Simulation summary

According to r2SCAN, W-for-Ga substitution with extra H near the interface of a-SiO<sub>2</sub> capping a-InGaZnO<sub>4</sub> (model 2) (z = 6.8 Å into amorphous InGaZnO<sub>4</sub>, with z = 0 at interface 1) (remark: one site in one model; includes a wider rearrangement of the stack; an unsure charge correction; not checked against measurements) has an E<sub>b</sub> (positive if bound) vs. interstitial H 5.0 Å into amorphous InGaZnO<sub>4</sub>, E<sub>F</sub> at the valence band maximum of amorphous InGaZnO<sub>4</sub> of 0.11 eV, an E<sub>bind</sub> (> 0 if bound) relative to interstitial H 5.0 Å into amorphous InGaZnO<sub>4</sub>, E<sub>F</sub> at mid-gap (a-InGaZnO<sub>4</sub>) of 0.11 eV and an E<sub>bind</sub> (> 0 if bound) relative to interstitial H 5.0 Å into amorphous InGaZnO<sub>4</sub>, E<sub>F</sub> at CBM (a-InGaZnO<sub>4</sub>) of 0.11 eV.